Simulation summary

| formula | symmetry | functional | bulk modulus [GPa] | observed |
|---|---|---|---|---|
| Pt5Ga3 | Cmmm | DFT-r2SCAN | 212 | - |
| Sc3As2S | #164 | DFT-r2SCAN | 94 | - |
| Lu(SeO3)F | #14 | DFT-r2SCAN | 75 | - |
| Ba2Re6S11 | #167 | DFT-r2SCAN | 62 | - |
| Fe3Al9Si | #194 | DFT-r2SCAN | 122 | - |
| Ba2Au4Ga3Si | P-4m2 | DFT-r2SCAN | 69 | - |
| Zr8C3Bi2N3 | P-3m1 | DFT-r2SCAN | 170 | - |
| Ba2Rh3Ir2B4 | #69 | DFT-r2SCAN | 158 | - |
| nickel(II) sulfide | #176 | DFT-r2SCAN | 88 | NiS (NiAs type, P63/mmc): bulk modulus 156 GPa (isothermal, powder XRD) |
| Nb5Pt3 | #65 | DFT-r2SCAN | 222 | - |
| Sr6Bi3O2 | #139 | r²SCAN+rVV10 | 42 | - |
| Ba2Sr(BO3)2 | C2/m | DFT-r2SCAN | 81 | - |
| Mn4CrO8 | #12 | r²SCAN+U | 102 | - |
| B2 TmMg | #221 | DFT-r2SCAN | 47 | - |
| Fe2Ni3Rh | Cmmm | DFT-r2SCAN | 205 | - |
| FeTiF6 | #2 | r²SCAN+U | 16 | - |
| C24H20Br2N2O4 | #2 | r²SCAN+rVV10 | 11 | - |
| PtS2O6F2 | #147 | r²SCAN+rVV10 | 24 | - |
| Ba3CaTe4 | P2/c | r²SCAN+rVV10 | 34 | - |
| BaMgPdSn2 | P4/nmm | DFT-r2SCAN | 56 | - |
| Y2ZnSe4 spinel | - | r²SCAN+rVV10 | 63 | - |
| Ba2MgIn6 | #164 | DFT-r2SCAN | 38 | - |
| TiO(SO4)·H2O | #19 | DFT-r2SCAN | 35 | - |
| Sc2MgGaC | #123 | DFT-r2SCAN | 95 | - |
| BiNiO4 | #109 | r²SCAN+U | 146 | - |
| Ni3RuSi4 | #6 | DFT-r2SCAN | 196 | - |
| Y3IrPtAgIn3 | #174 | DFT-r2SCAN | 99 | - |
| Ir5In2Sn5 | I4mm | DFT-r2SCAN | 155 | - |
| K4ZnO3 | #2 | DFT-r2SCAN | 30 | - |
| Zr3AlS | #63 | DFT-r2SCAN | 123 | - |
| Ti2TaP2 | #127 | DFT-r2SCAN | 173 | - |
| Ca2RhPdP2 | Pmc21 | DFT-r2SCAN | 92 | - |